First-principles data

At the vdW-DF-cx level, BiLiSn in F$\bar{4}$3m shows a volume per atom of 32 Å³ per atom.

At the DFT (PBEsol) level, molybdenum monocarbide in P3m1 shows a N(E) within ~0.4 eV of E$_{F}$ of 0.439 states/eV per atom.

At the DFT (PBE) level, Cu$_{3}$Pt in Pm$\bar{3}$m (with the lattice vectors of PtNi$_{3}$) shows a N(E) within ~0.2 eV of E$_{F}$ of 0.426 states/eV per atom.

According to vdW-DF-cx, AlLiNbO$_{6}$Sb in Pm has an effective mass of electrons of 1.71 m_e.

At the PET-OMat-S (machine-learned potential) level, MnCo3 in R-3m shows a lowest zone-centre optic mode frequency (negative when imaginary) of 103.0 1/cm.

At the r2SCAN meta-GGA level, Ti2Pb3C3Sn2 in R3m shows a net magnetization of 0.2 μB per atom.

At the PBE+U level, BiGaNi$_{2}$O$_{5}$ in Cmcm shows a highest spin magnetic moment among all atomic sites of 1.800 μB.

At the DFT-LDA level, a nanosheet of BiSbSe$_{3}$ (biaxial in-plane strain ε = +1.2%) shows a ΔE vs. the undeformed cell of 2.386 meV per atom and a mean in-plane 2D stress (positive = tensile) of 1.070 N/m.